With DFT-r2SCAN, we obtain for BaCo2Al5 (Immm) a Co–Al nearest-neighbor distance of 2.27 Å and a Ba–Al nearest-neighbor distance of 3.52 Å.
With r2SCAN+rVV10, we obtain for Na3CuBr4 (I-42m) a Cu–Br nearest-neighbor distance of 2.46 Å and a Na–Br nearest-neighbor distance of 2.79 Å.